Calculations on ZrN (space group P63/mmc) (-0.5% uniaxial strain along [0001]) with PBEsol yield a mean transverse strain of 0.097 %. With PBEsol, we obtain for WC-type MoN (space group P-6m2, #187) (uniaxial strain ε = -1% along [1-100]) a mean transverse strain of 0.230 %. With PBEsol, we obtain for anatase (TiO2) (uniaxial strain ε = +1% along [110]) a mean transverse strain of -0.427 %. Calculations on CaCu5-type LaCo5 (space group P6/mmm) (-0.5% uniaxial strain along [1-100]) with PBEsol yield a mean transverse strain of 0.184 %. With PBEsol, we obtain for Ga3AlO6 (space group R3, #146) (uniaxial strain ε = +1.5% along [0001]) a mean transverse strain of -0.325 %. With PBE, we obtain for GaAlAsSb (space group P3m1) (+1.2% uniaxial strain along [1-100]) a mean transverse strain of -0.278 %. With PBEsol, we obtain for AuCu6 (space group R-3m, #166) (uniaxial strain ε = -0.5% along [0001]) (remark: doubtful) a mean transverse strain of 0.133 %. With PBE, we obtain for Mg2HfSiO6 (space group R3, #146) (uniaxial strain ε = +1.2% along [0001]) a mean transverse strain of -0.167 %. Calculations on CdHgSSe (space group R3m, #160) (uniaxial strain ε = +1.6% along [0001]) with PBEsol yield a mean transverse strain of -0.494 %. With PBEsol, we obtain for Mg2ZnO3 (space group P-3m1, #164) (uniaxial strain ε = -1% along [0001]) a mean transverse strain of 0.218 %. With PBEsol, we obtain for Pb2HfZrO6 (space group R3m, #160) (uniaxial strain ε = +1% along [11-20]) a mean transverse strain of -0.311 %. Calculations on rhombohedral perovskite KNbO3 (uniaxial strain ε = -2% along [0001]) with PBE yield a mean transverse strain of 0.361 %. With r2SCAN, we obtain for NbSi2C3 (space group I-4m2, #119) (uniaxial strain ε = -2% along [001]) a mean transverse strain of 0.689 %. Calculations on PtCoOSe (space group R3m, #160) (uniaxial strain ε = -1.5% along [11-20]) with PBE yield a mean transverse strain of 0.454 %. Calculations on InGa2AlO6 (space group R3, #146) (uniaxial strain ε = +0.5% along [0001]) with PBEsol yield a mean transverse strain of -0.107 %. With PBEsol, we obtain for CsW3O9 (space group P6/mmm, #191) (uniaxial strain ε = -1% along [0001]) a mean transverse strain of 0.081 %.